Simulation summary

Crystal & Symmetry & System & Functional & E_f [eV per atom] \\
\hline
AlWO3(OH)3 & P63 & - & r²SCAN+rVV10 & -2.0 \\
Cd4MnTeSe4 & I-4 & - & r²SCAN+rVV10 & -0.7 \\
BeAl4B2O10 & P21/c & - & DFT-r2SCAN & -3.0 \\
Mg8Hg7RuSe8S8 & Cm & - & r²SCAN+rVV10 & -0.8 \\
GaSn3 & I-42d & - & r²SCAN+rVV10 & 0.2 \\
RhSiTe & P21/c & - & r²SCAN+rVV10 & -0.6 \\
GaSn4Bi & R-3m & ISPIN = 1 & DFT-r2SCAN & 0.1 \\
Ba2Nb4O7 & P4/mmm & - & DFT-r2SCAN & -2.7 \\
marcasite-type ruthenium diarsenide & - & - & DFT-r2SCAN & -0.5 \\
InGaTeO6 & P321 & - & DFT-r2SCAN & -1.6 \\
Bi2SbSe3 & P-3m1 & - & r²SCAN+rVV10 & -0.4 \\
BaLa2O4 & P63mc & - & r²SCAN+rVV10 & -3.4 \\
RbMnZnAs2 & Cccm & - & DFT-r2SCAN & -0.5 \\
Co2ZnGa4Ge & P42/m & - & rev-vdW-DF2 & 0.2 \\
Y7Bi3O10Cl10 & Pm & - & DFT-r2SCAN & -2.8 \\
RhPt2Hg2Ga2 & I4/mmm & - & DFT-PBEsol & -0.4 \\
Bi6Zn2Te4Se2S5 & P3m1 & - & r²SCAN+rVV10 & -0.4 \\
CoNiSi2 & P21/m & - & DFT-r2SCAN & -0.4 \\
TiNb2Co2NiSi3 & P3m1 & - & DFT-r2SCAN & -0.7 \\
cubic SrVO3 & - & - & r²SCAN+rVV10 & -3.1 \\
AuSbTe & P213 & - & DFT-r2SCAN & -0.1 \\
Ti12Ga4Sn3C8 & R3m & - & DFT-PBEsol & -0.7 \\
Te4S5 & C2 & - & r²SCAN+rVV10 & 0.0 \\
KNaSr2Ti2Ta2N8 & Pm & - & DFT-r2SCAN & -1.3 \\
BiSc(BO3)2 & R-3 & - & DFT-HSE06 & -2.5 \\
Ti2Sb2O & I4/mmm & - & DFT-r2SCAN & -1.2 \\
HgScInSnS6 & I41md & - & r²SCAN+rVV10 & -0.9 \\
BeSnAsP & I212121 & - & r²SCAN+rVV10 & -0.3 \\
NiGaS2Cl & R3m & - & r²SCAN+rVV10 & -0.9 \\
SrMnSiO5 & P-1 & - & DFT-r2SCAN & -2.8 \\
pyrite-type palladium diarsenide & - & - & DFT-r2SCAN & -0.3 \\
TlCuZn7Be7S16 & R3m & - & DFT-r2SCAN & -0.9 \\